According to r²SCAN+rVV10, the reaction [C6H6N]* + Si(OH)(OtBu)3 → OH* + [C6H6N]Si(OtBu)3* (Si(OH)(OtBu)3 = tris(tert-butoxy)(hydroxy)silane) at a full inhibitor layer of aniline (bound by aniline → C6H6N* + ½ H2; 2.7 per nm²) on clean (110) surface of tungsten (in-plane cell area 1.48 nm²) (remark: not checked against measurements) has a reaction energy (from the separated reactants to the adsorbed products) of -0.69 eV. According to r²SCAN+rVV10, the reaction Ru(chd)(CO)3 → Ru(chd)(CO)2* + CO* (Ru(chd)(CO)3 = tricarbonyl(1,3-cyclohexadiene)ruthenium) on OH-terminated disordered RuO2 layer on Ru(0001) at 3.8 OH/nm², modelling native ruthenium oxide (in-plane cell area 1.57 nm²) (remark: not checked against measurements; one patch of a glass that a learned potential made) has a reaction energy (from the separated reactants to the adsorbed products) of -0.97 eV. At the rev-vdW-DF2//r²SCAN+rVV10 level, the reaction [C4H9S]* + MoO2Cl2 → Cl* + [C4H9S]MoO2Cl at a full inhibitor layer of butanethiol (bound by BuSH + NH2* → C4H9S* + NH3; 3.4 per nm²) on NH2/H-terminated Si(100)-(2×1) (one of each per dimer, all NH2 on the same side of the dimer row) (in-plane cell area 1.18 nm²) (remark: not checked against measurements) shows a reaction energy (from the separated reactants to the adsorbed products) of -0.49 eV and a reaction energy (from the separated reactants to the separated products) of 0.20 eV. According to r²SCAN+rVV10, the reaction O-H* + Y(MeCp)3 → O-Y(MeCp)2* + MeCpH (Y(MeCp)3 = tris(methylcyclopentadienyl)yttrium) at a full inhibitor layer of aniline (bound by aniline + OH* → C6H6N* + H2O; 4.2 per nm²), less one molecule per cell, on amorphous HfO2 with 6.7×10¹⁴ OH/cm² (in-plane cell area 1.19 nm²) (remark: not checked against measurements; a surface atom is drawn up, over an unknown barrier; one patch of a glass that a learned potential made) has a reaction energy (from the separated reactants to the adsorbed products) of 1.13 eV. According to rev-vdW-DF2//r²SCAN+rVV10, the reaction Ru(EtCp)(NC4H4) → Ru(EtCp)* + NC4H4* (Ru(EtCp)(NC4H4) = (ethylcyclopentadienyl)(pyrrolyl)ruthenium) on distorted cubic TaN(100), bare (in-plane cell area 1.54 nm²) (remark: not checked against measurements; a structure isn't fully relaxed; its electronic state is in doubt; the ideal slab's distortion is peculiar to this cell) has a reaction energy (from the separated reactants to the adsorbed products) of -3.23 eV. According to r²SCAN+rVV10, the reaction MoOF3* + H2 → MoHOF2* + HF on amorphous Ta2O5 (4.7 OH per nm²) that has undergone O-H* + MoOF4 → O-MoOF3* + HF (in-plane cell area 1.27 nm²) (remark: not checked against measurements; one patch of a glass that a learned potential made; the precursor's own reaction is doubtful; the slab has a lower form) has a reaction energy (from the separated reactants to the adsorbed products) of 1.12 eV, a reaction energy (from the separated reactants to the separated products) of 1.56 eV and a desorption energy of the gaseous product of 0.44 eV. According to rev-vdW-DF2//r²SCAN+rVV10, the reaction Ru(CO)3(dmbd·H)* + H2 → Ru(CO)2(dmbd·H)(H2)* + CO on TiN(111), with a full layer of O in the places of the next N, and H on one O in three, carrying the product of O-H* + Ru(dmbd)(CO)3 → O-Ru(CO)3(dmbd·H)* (in-plane cell area 0.93 nm²) (remark: not checked against measurements; a structure isn't fully relaxed) has a reaction energy (from the separated reactants to the adsorbed products) of 0.37 eV and a desorption energy of the gaseous product of 0.30 eV. According to r²SCAN+rVV10, the reaction Ru(tmm)(CO)3 → Ru(tmm)(CO)2* + CO* (Ru(tmm)(CO)3 = tricarbonyl(trimethylenemethane)ruthenium) at a full inhibitor layer of pinacolborane (bound by HBpin → BC6H12O2* + ½ H2; 2.5 per nm²), less one molecule per cell, on clean (0001) surface of ruthenium (in-plane cell area 1.57 nm²) (remark: not checked against measurements) has a reaction energy (from the separated reactants to the adsorbed products) of -4.21 eV. According to rev-vdW-DF2//r²SCAN+rVV10, the reaction Ru(EtCp)2 → Ru(EtCp)* + EtCp* (Ru(EtCp)2 = bis(ethylcyclopentadienyl)ruthenium) on bare Cu(100) (1.01 nm² cell) (remark: not checked against measurements) has a reaction energy (from the separated reactants to the adsorbed products, with the surface annealed) of -1.16 eV. At the HSE06-D3(BJ)//r²SCAN+rVV10 level, the reaction C7H5O2* + H* → PhCOOH at a full inhibitor layer of benzoic acid (bound by PhCOOH + OH* → C7H5O2* + H2O; 4.5 per nm²) on amorphous Al2O3 with 7.2×10¹⁴ OH/cm² (in-plane cell area 1.11 nm²) (remark: r2SCAN+rVV10 missed its lab check on layers' densities and losses; one patch of a glass that a learned potential made; the slab has a lower form) shows a reaction energy (to the adsorbed products) of 1.10 eV, a reaction energy (to the separated products) of 1.53 eV and a desorption energy of the gaseous product of 0.43 eV. At the ωB97M-V//r²SCAN+rVV10 level, the reaction O-[C3H9Si]* + Ni(dmap)2 → O-Ni(dmap)* + [C3H9Si]dmap (Ni(dmap)2 = bis(1-dimethylamino-2-propoxo)nickel) at a full inhibitor layer of (dimethylamino)trimethylsilane (bound by SiMe3(NMe2) + H* → SiC3H9* + C2H7N; 2.8 per nm²) on amorphous SiO2 with 4.1×10¹⁴ OH/cm² (in-plane cell area 1.45 nm²) (remark: not checked against measurements; one patch of a glass that a learned potential made; the slab has a lower form) shows a reaction energy (from the separated reactants to the adsorbed products) of 0.92 eV and a reaction energy (from the separated reactants to the separated products) of 0.51 eV. At the rev-vdW-DF2//r²SCAN+rVV10 level, the reaction N-H* + Mo(PhEt)2 → N-Mo(PhEt)(PhEt·H)* (Mo(PhEt)2 = bis(ethylbenzene)molybdenum) on β-Si3N4(0001) with mixed OH/NH termination (6.0 and 6.0 groups per nm², respectively) (in-plane cell area 1.50 nm²) (remark: not checked against measurements; a structure isn't fully relaxed; the path runs on past a lower product; the slab has a lower form) shows a reaction energy (from the separated reactants to the adsorbed products) of 3.86 eV.